Calculated properties

Al3PdSc3Si2 [P-62m], (10-10) face, 11.4-Å-thick slab by HSE06 => calculated band gap 0.00 eV
NbTeBr3 [P2/c], neutral Nb-on-Te antisite, 40-atom cell by rVV10 => net magnetic moment of the simulation cell (spin only) 1 Bohr magnetons, highest spin moment of any atom 0.312 Bohr magnetons
neptunium antimonide (NpSb) [Fm-3m] by r²SCAN-L => magnetic moment 1.96 μB/atom
Mg2RhSi [P63/mmc], (10-10) surface, 7.2 Å film by r²SCAN+SOC => average DOS within approximately ±0.2 eV of the Fermi level 0.476 states/eV per atom
Zr2NiAu3Al2 [P3m1], neutral Al-on-Ni antisite, 32-atom cell by PBEsol => average DOS within approximately ±0.4 eV of the Fermi level 0.464 states/eV per atom
RuSbS [P2_1] by PET-OMAD-S (machine-learned potential) => Debye temperature Θ_D from the average sound velocity 402.4 K
Al5Cr [C2/c] by PBEsol => unit-cell edge length a 8.371 Å, lattice parameter b 4.833 Å, c-axis lattice parameter 9.015 Å
HfWSi [Pnma], Li substituting for W, 1 in 8 by HSE06 => substitutional energy 0.87 eV
NpLi2Na2O5 [Cm] by HSE06 => calculated energy gap between occupied and unoccupied states 3.959 eV, highest spin moment of any atom 0.975 Bohr magnetons
CdZnCs4Sb2H2 [Pm] by PBEsol => transverse elastic wave velocity in the polycrystal 1.247 km/s, Debye temperature Θ_D from the average sound velocity 125.9 K
Bi3La [I4/mmm], (100) face, 11.8-Å-thick slab by HSE06 (remark: doubtful: it includes the strain energy of another functional's geometry) => surface energy γ 0.56 J m-2
Al8Pt7Ru [Pm-3m] by HSE06 => calculated band gap 0.00 eV